First-principles data

scalar-relativistic Hartree-Fock predicts that a single gas-phase pair of neutral Cl and V atoms (most stable electronic state found, E = 0 for the dissociated atoms) (remark: not checked against measurements) has a pair potential V(r) at r = 0.5 Å of 839.7 eV, a pair potential V(r) at r = 0.6 Å of 501.3 eV, a pair potential V(r) at r = 0.7 Å of 310.7 eV, a pair potential V(r) at r = 0.8 Å of 188.6 eV, a pair potential V(r) at r = 0.9 Å of 116.8 eV and a pair potential V(r) at r = 1 Å of 75.06 eV.
PBEsol on r²SCAN geometries gives an added Ru atom in a-Zn<sub>2</sub>SiO<sub>4</sub> (0 charge state, average over supercells) (remark: not checked against measurements; a learned potential made the glass; charge or spin leaves the guest in some cells; may be too low, as a lower state was found) an overall barrier to travel 10 Å from the most stable position of 2.61 eV.
rev-vdW-DF2//r²SCAN+rVV10 gives the reaction O-[C4H12NSi]* + Hf(NMe2)4 → O-Hf(NMe2)3* + [C4H12NSi]NMe2 (Hf(NMe2)4 = tetrakis(dimethylamido)hafnium) at a full inhibitor layer of bis(dimethylamino)dimethylsilane (bound by SiMe2(NMe2)2 + H* → SiC4H12N* + C2H7N; 2.0 per nm²), less one molecule per cell, on β-Si<sub>3</sub>N<sub>4</sub>(0001) with 6.0 × 10¹⁴ cm⁻² OH and 6.0 × 10¹⁴ cm⁻² NH (slab cell with a surface area of 1.50 nm²) (remark: not checked against measurements; a structure isn't fully relaxed; from a constrained structure, not a true saddle; the slab has a lower form; the true top may be higher) a TS energy relative to separated reactants of 0.87 eV and a surface reaction barrier starting from the adsorbed state of 1.89 eV.
r²SCAN+rVV10 predicts that the P21/c monoclinic phase of Hf<sub>0.5</sub>Zr<sub>0.5</sub>O<sub>2</sub> with Y dopants at 6.25% of cation sites and charge-neutralizing O vacancies at 1.56% of sites (ε<sub>xx</sub> = ε<sub>yy</sub> = +3% referred to the polar phase's (111) plane, this phase's own lowest-energy orientation, one SQS realization, Hf<sub>15</sub>Zr<sub>15</sub>Y<sub>2</sub>O<sub>63</sub>) has a volume per cation of 34.40 Å³ and a half the trace of the in-plane stress tensor (tensile positive) of 0.0 GPa.